DFT results

According to r2SCAN+SOC, BaCa2Pb3S6 in C2/m has a formation energy of -1.48 eV per atom.
At the HSE06 hybrid DFT level, WPt2 in Cmcm (remark: doubtful: it includes the strain energy of another functional's geometry) shows a formation energy of -0.40 eV per atom.
At the PET-MAD-S 1.6 (machine-learned potential) level, AgCuAl6 in P4/mmm shows a formation energy of -0.02 eV per atom.
According to HSE06 hybrid DFT, LaZn2GaAl in Imm2 has a formation energy of -0.54 eV per atom.
According to HSE06 hybrid DFT, Lu2B in Fm-3m has a formation energy of -0.06 eV per atom.
According to DFT-LDA, LiBaScAs2 in I-4m2 has a formation energy of -1.23 eV per atom.
According to HSE06+D3(BJ), Hf2TiSe6 in C2/m has a formation energy of -1.42 eV per atom.
According to SCAN, Mo3IrPt2 in P4/mmm (remark: doubtful: it includes the strain energy of another functional's geometry) has a formation energy of -0.40 eV per atom.